Compound	Case	Theory	Remark	⁶⁷Zn NQCC (C_Q) [MHz]
amorphous In-Ga-Zn-O (In:Ga:Zn = 1:4:1)	Zn atom (bonded to 5 O at 1.94 to 2.48 Å), melt-quench model no. 4, without defects	LAK on r²SCAN geometries	such values missed their lab check; a learned potential made the glass	21.8